Computed values

Fe3GaB (Pm-3m), antiferromagnetic order between adjacent (111) planes
functional: SCAN
net moment: 0.00 μB per atom

rock-salt SrSe (Fm-3m), (001) biaxial strain, ε = +2%
functional: PBE0
computed band gap: 4.20 eV
experiment: unstrained SrSe (NaCl type, Fm-3m): band gap 3.81 eV (single crystal, 2 K, indirect, X conduction band to Γ valence band)

NiAg2Cu4 (I4mm), -4.5% biaxial strain in the (001) plane, other dimensions held
functional: DFT-PBEsol
remark: doubtful
energy relative to the unstrained cell: 67.29 meV/atom
mean in-plane stress, positive in tension: -19.46 GPa

Co4HfZrSi4 (C2/m), (010) biaxial strain, ε = -1%
functional: DFT-r2SCAN
density of states within about 0.2 eV of the Fermi level: 0.443 states/eV per atom
energy relative to the unstrained cell: 3.250 meV/atom
mean in-plane stress, positive in tension: -3.997 GPa

InAuO (Cmme), pressurized to 1.5 GPa
functional: PET-OMat-S (machine-learned potential)
volume: 21.0 Å³ per atom

SnPtS4 (P3m1), (0001) biaxial strain, ε = +1.6%
functional: PBE+D3(BJ)
static permittivity: 16.0

BaAuInAs2 (P3m1), -3% uniaxial deformation along [0001]
functional: DFT-PBEsol
energy relative to the unstrained cell: 4.896 meV/atom
uniaxial stress, positive in tension: -1.804 GPa

Pb2SnTiO6 (Pmm2)
functional: LAK
computed smallest direct gap: 3.028 eV

fcc Au
functional: DFT-PBE
density of states within about 0.2 eV of the Fermi level: 0.292 states/eV per atom
mean Fermi velocity: 13.27 10⁵ m/s
shear modulus (Hill average): 18.51 GPa
Young's modulus (Hill average): 53.20 GPa
elastic constant C11: 154.9 GPa
elastic constant C12: 133.2 GPa
experiment: shear modulus 28.5 GPa (polycrystal, hard-drawn), Young's modulus 78 GPa (isotropic), C11 186 GPa (single crystal, 298 K, adiabatic), C12 166 GPa (single crystal)

In2PSb (P-4m2), P-4m2 order with 50% unlike pairs
functional: PET-OMAD-S (machine-learned potential)
energy of formation: -0.10 eV per atom

Ta2VSi6 (C222)
functional: MACE-MPA-0 (machine-learned potential)
lowest optical phonon at the zone centre (negative if imaginary): 132.5 cm⁻¹

Ga5AlN4As2 (P3m1)
functional: DFT-HSE06
computed band gap: 0.00 eV

Al2NP (R3m)
functional: PBEsol0
computed smallest direct gap: 0.820 eV

ZrI5 (Cmcm)
functional: PET-OMAD-S (machine-learned potential)
remark: doubtful: it includes the strain energy of another functional's geometry
energy of formation: -0.81 eV per atom

Ni2MnTl (Fm-3m)
functional: DFT-r2SCAN
net moment: 1.23 μB per atom

Ga4Se3S (P3m1), under +2.4% shear between [11-20] and [0001]
functional: r²SCAN+D3(BJ)
mean electron mass: 0.20 electron masses

HfGe4SiN8 (R3m), (10-10) biaxial strain, ε = -1.6%
functional: DFT-PBEsol
volume: 10.0 Å³ per atom

Ag2BiSb (P-6m2)
functional: DFT-PBEsol
density of states within about 0.2 eV of the Fermi level: 0.408 states/eV per atom
mean Fermi velocity: 8.347 10⁵ m/s

LaFe2 (Fd-3m), magnetic ordering: ferromagnetic
functional: DFT-PBEsol
energy of formation: 0.11 eV per atom

P-AuBr, +2% uniaxial deformation along [100], cell otherwise fixed
functional: HSE06@PBE
computed band gap: 2.46 eV

Cs2SnGeBr6 (P4/m), +2.4% biaxial strain in the (100) plane
functional: DFT-PBEsol
remark: doubtful: the gap is so narrow that the bands may be inverted
hole mass (harmonic mean over directions): 0.049 m_e

HfNb2TiO8 (Pm)
functional: DFT (LDA)
density of states within about 0.4 eV of the Fermi level: 0.443 states/eV per atom

Ti2P4S (P-6m2)
functional: DFT-PBEsol
energy of formation: -0.10 eV per atom

CdBr2, two-dimensional crystal
functional: DFT-r2SCAN
computed smallest direct gap: 3.939 eV